compound  space group  theory  result
PrCu2Ge2  I4/mmm  DFT (r2SCAN)  plasma energy ħω_p 5.20 eV; root-mean-square Fermi velocity 8.66 ×10⁵ m/s; ρ·λ 16.2 ×10⁻¹⁶ Ω m²; lowest free-carrier plasma energy 5.17 eV; ω_p,max 5.25 eV; resistivity × MFP along the best axis 14.8 ×10⁻¹⁶ Ω m²
V2FeRh3  Cmmm  DFT (r2SCAN)  plasma energy ħω_p 4.86 eV; root-mean-square Fermi velocity 4.50 ×10⁵ m/s; ρ·λ 10.0 ×10⁻¹⁶ Ω m²; lowest free-carrier plasma energy 4.40 eV; ω_p,max 5.43 eV; resistivity × MFP along the best axis 8.14 ×10⁻¹⁶ Ω m²
TiRhCuZn  I-4m2  DFT (r2SCAN)  plasma energy ħω_p 1.97 eV; root-mean-square Fermi velocity 2.65 ×10⁵ m/s; ρ·λ 41.1 ×10⁻¹⁶ Ω m²; lowest free-carrier plasma energy 1.22 eV; ω_p,max 2.25 eV; resistivity × MFP along the best axis 34.8 ×10⁻¹⁶ Ω m²
Ti4PdIn  P4/mmm  DFT (r2SCAN)  plasma energy ħω_p 3.76 eV; root-mean-square Fermi velocity 3.96 ×10⁵ m/s; ρ·λ 14.0 ×10⁻¹⁶ Ω m²; lowest free-carrier plasma energy 2.61 eV; ω_p,max 4.22 eV; resistivity × MFP along the best axis 11.4 ×10⁻¹⁶ Ω m²
ZrPdIn  P63/mmc  DFT (r2SCAN)  plasma energy ħω_p 4.94 eV; root-mean-square Fermi velocity 5.99 ×10⁵ m/s; ρ·λ 12.6 ×10⁻¹⁶ Ω m²; lowest free-carrier plasma energy 2.89 eV; ω_p,max 7.52 eV; resistivity × MFP along the best axis 5.92 ×10⁻¹⁶ Ω m²
Hf2Pt2Cu2InAl  P-4m2  DFT (r2SCAN)  plasma energy ħω_p 3.31 eV; root-mean-square Fermi velocity 4.35 ×10⁵ m/s; ρ·λ 20.9 ×10⁻¹⁶ Ω m²; lowest free-carrier plasma energy 3.11 eV; ω_p,max 3.41 eV; resistivity × MFP along the best axis 20.1 ×10⁻¹⁶ Ω m²
La2Co3Sn  R-3m  DFT (r2SCAN)  plasma energy ħω_p 2.79 eV; root-mean-square Fermi velocity 2.86 ×10⁵ m/s; ρ·λ 19.8 ×10⁻¹⁶ Ω m²; lowest free-carrier plasma energy 2.53 eV; ω_p,max 3.26 eV; resistivity × MFP along the best axis 15.1 ×10⁻¹⁶ Ω m²
Ba2PtBi3  Fmmm  r2SCAN+rVV10  plasma energy ħω_p 2.96 eV; root-mean-square Fermi velocity 4.80 ×10⁵ m/s; ρ·λ 29.7 ×10⁻¹⁶ Ω m²; lowest free-carrier plasma energy 1.42 eV; ω_p,max 4.18 eV; resistivity × MFP along the best axis 16.3 ×10⁻¹⁶ Ω m²
Y2Ni2Si2C  C2/m  DFT (r2SCAN)  plasma energy ħω_p 3.73 eV; root-mean-square Fermi velocity 3.68 ×10⁵ m/s; ρ·λ 14.2 ×10⁻¹⁶ Ω m²; lowest free-carrier plasma energy 2.86 eV; ω_p,max 4.54 eV; resistivity × MFP along the best axis 10.7 ×10⁻¹⁶ Ω m²
CaNiRhP2  I4/mmm  DFT (r2SCAN)  plasma energy ħω_p 3.63 eV; root-mean-square Fermi velocity 5.47 ×10⁵ m/s; ρ·λ 22.0 ×10⁻¹⁶ Ω m²; lowest free-carrier plasma energy 1.34 eV; ω_p,max 4.34 eV; resistivity × MFP along the best axis 15.5 ×10⁻¹⁶ Ω m²
Ba5RhBi2  Pbam  r2SCAN+rVV10  plasma energy ħω_p 1.42 eV; root-mean-square Fermi velocity 3.99 ×10⁵ m/s; ρ·λ 99.5 ×10⁻¹⁶ Ω m²; lowest free-carrier plasma energy 0.35 eV; ω_p,max 2.04 eV; resistivity × MFP along the best axis 47.4 ×10⁻¹⁶ Ω m²
Sr3CaNi  Pm-3m  DFT (r2SCAN)  plasma energy ħω_p 3.00 eV; root-mean-square Fermi velocity 4.62 ×10⁵ m/s; ρ·λ 27.1 ×10⁻¹⁶ Ω m²